When tetragonal Mg₃PtAu₂ (space group P4/mmm) is calculated with PET-MAD-S 1.6 (machine-learned potential), the elastic constant C44 is 59.91 GPa and the Poisson's ratio (Hill average) is 0.371. We ran PET-OMat-S (machine-learned potential) on hexagonal Mg₂Rh (space group P6̄2m) and found that its elastic constant C44 is 28.34 GPa, its Poisson's ratio (Hill average) is 0.325, its longitudinal speed of sound in a polycrystal is 4.974 km/s, its transverse speed of sound in a polycrystal is 2.534 km/s and its elastic Debye temperature is 327.5 K. When tetragonal Be₄CdTe₅ (space group I4̄m2) is calculated with PET-OMAD-S+D3(BJ) (machine-learned potential), the elastic constant C44 is 38.29 GPa, the Poisson's ratio (Hill average) is 0.276, the longitudinal speed of sound in a polycrystal is 4.218 km/s, the transverse speed of sound in a polycrystal is 2.346 km/s and the elastic Debye temperature is 272.2 K. We ran MACE-MPA-0+D3(BJ) (machine-learned potential) on tetragonal AgZnAsO₄ (space group I4̄) and found that its elastic constant C44 is 21.77 GPa, its Poisson's ratio (Hill average) is 0.333, its longitudinal speed of sound in a polycrystal is 3.788 km/s, its transverse speed of sound in a polycrystal is 1.894 km/s and its elastic Debye temperature is 256.4 K. When LaTiAlGe2 (space group I-4m2) is calculated with PET-OMat-S (machine-learned potential), the elastic constant C44 is 45.29 GPa, the Poisson's ratio (Hill average) is 0.278, the longitudinal speed of sound in a polycrystal is 4.913 km/s, the transverse speed of sound in a polycrystal is 2.725 km/s and the elastic Debye temperature is 330.6 K. When CoGa2 (space group I4/mmm) is calculated with MACE-MPA-0 (machine-learned potential), the elastic constant C44 is 50.13 GPa, the Poisson's ratio (Hill average) is 0.294, the longitudinal speed of sound in a polycrystal is 4.724 km/s, the transverse speed of sound in a polycrystal is 2.550 km/s and the elastic Debye temperature is 341.2 K. When Mg3Ir2Ag (space group P4/mmm) is calculated with PET-OMat-S (machine-learned potential), the elastic constant C44 is 67.59 GPa, the Poisson's ratio (Hill average) is 0.274, the longitudinal speed of sound in a polycrystal is 4.234 km/s, the transverse speed of sound in a polycrystal is 2.362 km/s and the elastic Debye temperature is 309.8 K. When rhombohedral AgZn₂Ga (space group R3m) is calculated with MACE-MPA-0 (machine-learned potential), the elastic constant C44 is 13.96 GPa and the Poisson's ratio (Hill average) is 0.404. When rhombohedral MgLaAu₄Zn₂ (space group R3̄m) is calculated with PET-MAD-S 1.6 (machine-learned potential), the elastic constant C44 is 24.54 GPa, the Poisson's ratio (Hill average) is 0.373, the longitudinal speed of sound in a polycrystal is 3.140 km/s, the transverse speed of sound in a polycrystal is 1.415 km/s and the elastic Debye temperature is 176.5 K. When tetragonal HfCo₂B₂ (space group I4/mmm) is calculated with SevenNet-0 (machine-learned potential), the elastic constant C44 is 84.23 GPa, the Poisson's ratio (Hill average) is 0.367, the longitudinal speed of sound in a polycrystal is 5.999 km/s, the transverse speed of sound in a polycrystal is 2.753 km/s and the elastic Debye temperature is 425.9 K. When rhombohedral Ag₃Cu₂Al₃ (space group R3m) is calculated with PET-MAD-S 1.6 (machine-learned potential), the elastic constant C44 is 38.68 GPa, the Poisson's ratio (Hill average) is 0.318, the longitudinal speed of sound in a polycrystal is 4.606 km/s, the transverse speed of sound in a polycrystal is 2.378 km/s and the elastic Debye temperature is 318.8 K. When CdIn2SnAs4 (space group I-42m) is calculated with PET-OMat-S (machine-learned potential), the elastic constant C44 is 30.85 GPa, the Poisson's ratio (Hill average) is 0.288, the longitudinal speed of sound in a polycrystal is 3.786 km/s, the transverse speed of sound in a polycrystal is 2.066 km/s and the elastic Debye temperature is 221.7 K. We ran DFT-PBEsol on trigonal Pb₂SnSSe₂ (space group P3̄m1) and found that its elastic constant C44 is 49.77 GPa, its Poisson's ratio (Hill average) is 0.263, its longitudinal speed of sound in a polycrystal is 3.624 km/s, its transverse speed of sound in a polycrystal is 2.056 km/s and its elastic Debye temperature is 227.5 K. We ran SevenNet-0 (machine-learned potential) on hexagonal Co₂PdNi (space group P6̄m2) and found that its elastic constant C44 is 41.91 GPa, its Poisson's ratio (Hill average) is 0.377, its longitudinal speed of sound in a polycrystal is 5.815 km/s, its transverse speed of sound in a polycrystal is 2.580 km/s and its elastic Debye temperature is 374.6 K. We ran PET-OMAD-S (machine-learned potential) on tetragonal Pd₈Ag (space group I4/mmm) and found that its elastic constant C44 is 66.04 GPa, its Poisson's ratio (Hill average) is 0.402, its longitudinal speed of sound in a polycrystal is 4.457 km/s, its transverse speed of sound in a polycrystal is 1.805 km/s and its elastic Debye temperature is 248.3 K. We ran PET-OMat-S (machine-learned potential) on TiCoAl (space group P-62m) and found that its elastic constant C44 is 93.25 GPa, its Poisson's ratio (Hill average) is 0.320, its longitudinal speed of sound in a polycrystal is 6.435 km/s, its transverse speed of sound in a polycrystal is 3.312 km/s and its elastic Debye temperature is 460.5 K. When hexagonal Mn₄NiAuN₂ (space group P6̄m2) is calculated with DFT-r2SCAN (remark: doubtful), the elastic constant C44 is 93.65 GPa, the Poisson's ratio (Hill average) is 0.199, the longitudinal speed of sound in a polycrystal is 5.308 km/s, the transverse speed of sound in a polycrystal is 3.253 km/s and the elastic Debye temperature is 475.3 K. We ran SevenNet-0 (machine-learned potential) on Sc4SiSe3 (space group I4/mmm) and found that its elastic constant C44 is 19.64 GPa, its Poisson's ratio (Hill average) is 0.314, its longitudinal speed of sound in a polycrystal is 5.146 km/s, its transverse speed of sound in a polycrystal is 2.681 km/s and its elastic Debye temperature is 324.2 K. We ran SevenNet-l3i5 (machine-learned potential) on rhombohedral LiSc₂BiO₆ (space group R3) and found that its elastic constant C44 is 49.47 GPa and its Poisson's ratio (Hill average) is 0.285. When La3NiIn3Ge2 (space group P-62m) is calculated with MACE-MPA-0 (machine-learned potential), the elastic constant C44 is 46.09 GPa, the Poisson's ratio (Hill average) is 0.279, the longitudinal speed of sound in a polycrystal is 3.803 km/s, the transverse speed of sound in a polycrystal is 2.106 km/s and the elastic Debye temperature is 240.2 K. When ZrW2 (space group P63/mmc) is calculated with PET-OMat-S (machine-learned potential), the elastic constant C44 is 60.18 GPa, the Poisson's ratio (Hill average) is 0.336, the longitudinal speed of sound in a polycrystal is 4.671 km/s, the transverse speed of sound in a polycrystal is 2.324 km/s and the elastic Debye temperature is 292.2 K. We ran PET-OMat-S (machine-learned potential) on Ta3C2 (space group R-3c) and found that its elastic constant C44 is 144.8 GPa, its Poisson's ratio (Hill average) is 0.297, its longitudinal speed of sound in a polycrystal is 5.530 km/s, its transverse speed of sound in a polycrystal is 2.971 km/s and its elastic Debye temperature is 420.6 K. When rhombohedral In₆PAs₅ (space group R3) is calculated with PET-OMAD-S+D3(BJ) (machine-learned potential), the elastic constant C44 is 21.70 GPa, the Poisson's ratio (Hill average) is 0.319, the Vickers hardness (empirical estimate) is 3.766 GPa, the longitudinal speed of sound in a polycrystal is 4.083 km/s, the transverse speed of sound in a polycrystal is 2.104 km/s and the elastic Debye temperature is 234.2 K. When rhombohedral Mg₂Sc₂Pt₃ (space group R3̄m) is calculated with SevenNet-0 (machine-learned potential), the elastic constant C44 is 24.55 GPa, the Poisson's ratio (Hill average) is 0.374, the longitudinal speed of sound in a polycrystal is 3.794 km/s, the transverse speed of sound in a polycrystal is 1.702 km/s and the elastic Debye temperature is 213.6 K. We ran MACE-MPA-0 (machine-learned potential) on tetragonal Mg₂Zr₂Cd (space group I4/mmm) and found that its elastic constant C44 is 60.37 GPa, its Poisson's ratio (Hill average) is 0.301, its longitudinal speed of sound in a polycrystal is 4.366 km/s, its transverse speed of sound in a polycrystal is 2.329 km/s and its elastic Debye temperature is 277.0 K. When trigonal Pd₂Cu₇ (space group P3̄1m) is calculated with MEAM (force field), the elastic constant C44 is 49.19 GPa, the Poisson's ratio (Hill average) is 0.362, the longitudinal speed of sound in a polycrystal is 4.686 km/s, the transverse speed of sound in a polycrystal is 2.180 km/s and the elastic Debye temperature is 317.4 K. When tetragonal TiCoNiCu (space group P4mm) is calculated with PET-OMat-S (machine-learned potential), the elastic constant C44 is 81.24 GPa and the Poisson's ratio (Hill average) is 0.359. When tetragonal VW₃Cr₄ (space group P4/mmm) is calculated with SevenNet-l3i5 (machine-learned potential), the elastic constant C44 is 90.73 GPa, the Poisson's ratio (Hill average) is 0.379, the longitudinal speed of sound in a polycrystal is 5.576 km/s, the transverse speed of sound in a polycrystal is 2.461 km/s and the elastic Debye temperature is 349.9 K. When trigonal PtNiAgAl₃ (space group P3m1) is calculated with DFT-PBEsol, the elastic constant C44 is 61.65 GPa, the Poisson's ratio (Hill average) is 0.355, the longitudinal speed of sound in a polycrystal is 4.888 km/s, the transverse speed of sound in a polycrystal is 2.320 km/s and the elastic Debye temperature is 319.0 K. When tetragonal Mg₄RhNi (space group I422) is calculated with MACE-MPA-0 (machine-learned potential), the elastic constant C44 is 28.43 GPa, the Poisson's ratio (Hill average) is 0.298, the longitudinal speed of sound in a polycrystal is 4.884 km/s, the transverse speed of sound in a polycrystal is 2.619 km/s and the elastic Debye temperature is 331.5 K. When CdSiP2 (I-42d) is measured, the Debye temperature is 282 K (chalcopyrite). We ran SevenNet-0 (machine-learned potential) on chalcopyrite CdSiP₂ and found that its elastic constant C44 is 31.69 GPa, its Poisson's ratio (Hill average) is 0.344, its longitudinal speed of sound in a polycrystal is 5.094 km/s, its transverse speed of sound in a polycrystal is 2.484 km/s and its elastic Debye temperature is 298.0 K. When rhombohedral LaNiCu₂ (space group R3m) is calculated with PET-OMat-S (machine-learned potential), the elastic constant C44 is 16.59 GPa, the Poisson's ratio (Hill average) is 0.352, the longitudinal speed of sound in a polycrystal is 3.908 km/s, the transverse speed of sound in a polycrystal is 1.866 km/s and the elastic Debye temperature is 237.7 K.